At the rev-vdW-DF2//r2SCAN+rVV10 level, the reaction Hf(OCH3)2* + F* + Si(CH3)3(OCH3)(g) → Hf(OCH3)3* + SiF(CH3)3(g) at a top Hf atom (originally bonded to 6 F; already out on the surface, 6.3 Å from its lattice site) on F-terminated m-HfO2(-111) (18.3 F nm⁻²) (reconstructed surface, 1.31 nm² cell) (remark: not checked against measurements; includes a rearrangement of the surface; the surface has many rebuilt forms, and lower ones may exist; the surface is metastable, as it has a lower form) shows a ligand uptake energy (negative = exothermic) of -0.32 eV.